r²SCAN run on ZrNiGa (P-62m), (11-21) surface finished: E_ads(F) from r2SCAN = -2.329 eV
r2SCAN+rVV10 run on orthorhombic (NO2)NbF6 (Cmmm) finished: magnetic moment = 0.0 μB per atom